We ran DD-RSH-CAM on a K dopant on a Ba site in BaGe2O5 (No. 64) (remark: further charges may be stable) and found that its transition level above valence band (0/-1) is 2.06 eV and its transition level below conduction band (0/-1) is 3.45 eV.